Calculated properties

According to rev-vdW-DF2//r2SCAN+rVV10, bis(acetylacetonato)dioxomolybdenum adsorbed on a full inhibitor layer of acetic acid (bound by AcOH → C2H3O2* + ½ H2; 7.4 per nm²), less one molecule per cell, on bare W(110) surface (1.48 nm² surface unit cell) (remark: not checked against measurements) has a molecular adsorption energy (negative if bound) of -0.63 eV.
At the ωB97M-V//r2SCAN+rVV10 level, dicarbonyl(cyclopentadienyl)(ethyl)ruthenium adsorbed on a full inhibitor layer of bis(dimethylamino)dimethylsilane (bound by SiMe2(NMe2)2 + H* → SiC4H12N* + C2H7N; 2.1 per nm²) on amorphous SiO₂ film surface with an areal OH density of 4.1/nm² (1.45 nm² surface unit cell) (remark: not checked against measurements; one patch of a glass that a learned potential made; the slab has a lower form) shows a molecular adsorption energy (negative if bound) of -0.83 eV.
At the rev-vdW-DF2//r2SCAN+rVV10 level, tricarbonyl(trimethylenemethane)ruthenium adsorbed on a full inhibitor layer of octylphosphonic acid (bound by OctPO3H2 → PC8H18O3* + ½ H2; 5.7 per nm²), less one molecule per cell, on bare Ru(0001) surface (1.57 nm² surface unit cell) (remark: not checked against measurements; the reference layer relaxed to a lower form) shows a molecular adsorption energy (negative if bound) of -0.55 eV.
At the r2SCAN+rVV10 level, methoxo(methyl)bis(methylcyclopentadienyl)hafnium adsorbed on (1̄11) facet of monoclinic HfO₂ bearing 2.3 terminal and 6.9 bridging chlorine atoms per square nanometer (1.31 nm² surface unit cell) (remark: not checked against measurements; includes the strain of a crowded layer) shows a molecular adsorption energy (negative if bound) of -0.76 eV.
At the optB88-vdW//r2SCAN+rVV10 level, MoOF4 adsorbed on a full inhibitor layer of bis(dimethylamino)dimethylsilane (bound by SiMe2(NMe2)2 + H* → SiC4H12N* + C2H7N; 1.8 per nm²), less one molecule per cell, on amorphous Al2O3 with 7.2 OH per nm² (1.11 nm² cell) (remark: not checked against measurements; includes a rearrangement of the surface; one patch of a glass that a learned potential made; the slab has a lower form) shows a molecular adsorption energy (negative if bound) of -1.48 eV.
At the r2SCAN+rVV10 level, bis(ethylcyclopentadienyl)ruthenium adsorbed on a full inhibitor layer of acetic acid (bound by AcOH → C2H3O2* + ½ H2; 6.8 per nm²), less one molecule per cell, on bare Co(0001) (1.47 nm² cell) (remark: not checked against measurements) shows a molecular adsorption energy (negative if bound) of -0.52 eV.
According to r2SCAN+rVV10, bis(ethylcyclopentadienyl)ruthenium adsorbed on a full inhibitor layer of imidazole (bound by imidazole → C3H3N2* + ½ H2; 3.9 per nm²) on bare TiN(100) (1.78 nm² cell) (remark: not checked against measurements) has a molecular adsorption energy (negative if bound) of -0.90 eV.
According to rev-vdW-DF2//r2SCAN+rVV10, MoCl5 adsorbed on a full inhibitor layer of (dimethylamino)trimethylsilane (bound by SiMe3(NMe2) → SiC5H14N* + ½ H2; 2.0 per nm²) on bare Cu(100) (1.01 nm² cell) (remark: not checked against measurements; the adsorbed precursor is ionized, so this holds only at about one per cell) has a molecular adsorption energy (negative if bound) of -1.45 eV.